organosilicate glass (SiCOH) with 25% of its bridges as Si-CH2-Si (Si32C16O48H32 model), reaction Si-C + HCl → Si-Cl + H-C of one molecule with one Si-C bond, at one 1.86 Å bond picked as typical, with the attacked Si bonded to 2 O and 2 C, and the leaving C to 2 H and 2 Si at angles of 107°, 110° and 115° to the bond
functional: transition-state theory on r2SCAN+rVV10
remark: not checked against measurements; the glass is a bond-switching model; rough, as the saddle's unstable mode wasn't resolved; no tunnelling or back reaction
log10 of the attempt frequency in s⁻¹ at 900 °C, including the zero-point energy factor: 12.4